Computed values

ordered Mg0.2Zn0.8Au in P4/mmm by r²SCAN → L* 89, CIELAB a* 1, b* value 0.00, colour coordinate C* (CIELAB) 1
ZrNiRh2 in P4/mmm by r²SCAN → zirconium site moment -0.09 Bohr magnetons, nickel site moment 0.66 Bohr magnetons, rhodium site moment 0.29 Bohr magnetons
ordered GaAs0.75P0.25 in P-43m by r²SCAN → bulk modulus 76 GPa
TlAm2Cl6 in P-31m by r2SCAN+rVV10 → shortest Am–Cl bond length 2.79 Å, shortest Tl–Cl bond length 3.16 Å
CaMgGe in P-62m by r²SCAN → elastic constant C11 109 GPa, elastic constant C12 20.4 GPa, elastic constant C13 23.9 GPa, elastic constant C33 107 GPa, elastic constant C44 48.1 GPa
Ba3Fe2IrO9 in P63mc by r2SCAN+U → net magnetization 0.20 μB per atom
CsK2OsBr8 in P2/m by r2SCAN+rVV10 → mean Bader basin volume V_Bader of Cs 38.5 Å^3, mean Bader basin volume V_Bader of K 20.4 Å^3, mean Bader basin volume V_Bader of Os 15.5 Å^3, mean Bader basin volume V_Bader of Br 35.2 Å^3
Y2Cu2O2TeS in P4mm by r²SCAN → effective hole mass parallel to the ab plane 0.44 m_e, mh* (∥ c) 4.0 m_e
Ag2SnTeO6 in C2/m by r2SCAN with spin–orbit coupling → valence-band spin-splitting energy 0.00 meV, valence-band spin-splitting coefficient α 0.00 eV Å, conduction-electron spin splitting 0.00 meV, SOC-induced spin-splitting parameter α (conduction band) 0.00 eV Å
BaMg2PtGa in P4/mmm by r²SCAN → shortest Pt–Ga bond length 2.44 Å, shortest Mg–Pt bond length 2.56 Å, shortest Ba–Mg bond length 3.53 Å
BaO in Pm-3n by r2SCAN+rVV10 → pressure derivative of the band gap -63.3 meV/GPa, calculated derivative of the band gap with respect to ln V 2.85 eV, calculated hydrostatic deformation potential of the lowest direct gap (dE/d ln V) 2.85 eV, bulk modulus (K) 45.1 GPa [experimental value: BaO (Fm-3m): bulk modulus 74.06 GPa (298 K, isothermal)]
C6H8AuCl5N4 in C2/c by r2SCAN+rVV10 → B/G 3.44, longitudinal acoustic velocity 3.31 km s⁻¹, transverse acoustic velocity 1.51 km s⁻¹, average speed of sound 1.71 km s⁻¹, Debye temperature 213 K, κL,min 0.62 W/(m·K)
Cs4TlCl6 in R-3 by r2SCAN+rVV10 → calculated lowest direct bandgap including spin-orbit interaction 1.45 eV
CeAuN in P4/nmm by r²SCAN → shortest Ce–N bond length 2.27 Å, dNN(Au–Au) 3.03 Å
Gd3Pd2 in P21/c, Mössbauer hyperfine parameters of 155Gd by r²SCAN → ⟨δ⟩ relative to the SmPd3 source 0.08 mm/s
PbAl2Sb2O7 in R32 by r²SCAN → ΔE(VB1–VB2) 0.97 eV
Ag4In3Sn in Pmm2 by r²SCAN → mean Bader basin volume V_Bader of Ag 20.5 Å^3, mean Bader basin volume V_Bader of In 21.7 Å^3, mean Bader basin volume V_Bader of Sn 23.7 Å^3
liebenbergite (Ni2SiO4) by HSE06 → calculated smallest direct band-gap energy Eg,dir 5.16 eV
Ca2In7Sn2 in C2/m by r²SCAN → interband contribution to ε2 at 0.5 eV 166, interband contribution to ε2 at 0.75 eV 105, interband contribution to ε2 at 1 eV 70, interband contribution to ε2 at 1.25 eV 48, interband contribution to ε2 at 1.5 eV 34, interband contribution to ε2 at 2 eV 20
La12Ni6Te in Im-3 by r²SCAN → number of electrons outside the atoms per formula unit 0.45
NdNi2B2C in I4/mmm by r²SCAN → shear modulus 78.2 GPa, tensile modulus 205 GPa, negative ratio of transverse to axial strain 0.31, calculated density 7.25 g/cm³, bulk modulus (K) 184 GPa, universal anisotropy factor AU 0.38
MgRh6Ir in Fm-3m by r²SCAN → mean Bader basin volume V_Bader of Mg 4.8 Å^3, mean Bader basin volume V_Bader of Rh 15.1 Å^3, mean Bader basin volume V_Bader of Ir 15.6 Å^3
KNb3O6(TeO3)2 in Pbcm by r²SCAN → electric field gradient (EFG) Vzz at potassium nuclei 0.89 ×10²¹ V/m², electric field gradient asymmetry η at the potassium nucleus 0.93, K NQCC (absolute value) 1.30 MHz, position of the highest-frequency peak in the potassium NQR spectrum 0.735 MHz, electric field gradient (EFG) Vzz at tellurium nuclei -45.5 ×10²¹ V/m², electric field gradient asymmetry η at the tellurium nucleus 0.11
BaNiAuP in P4/nmm by r²SCAN → 5p-projected electron count per Ba site in the occupied bands 6.0, barium 5p band centre (filled states only, Fermi level at zero) -13.85 eV, 3d-projected electron count per Ni site in the occupied bands 8.9, nickel 3d band centre (filled states only, Fermi level at zero) -2.36 eV, 5d-projected electron count per Au site in the occupied bands 9.8, gold 5d band centre (filled states only, Fermi level at zero) -4.41 eV